{"compound": "monoclinic Au4H4Se3S", "space_group": "Cm", "method": "rVV10", "ΔH_f [eV atom⁻¹]": -0.03}
{"compound": "TiPd2In", "space_group": "Fm-3m", "method": "r²SCAN", "ΔH_f [eV atom⁻¹]": -0.63}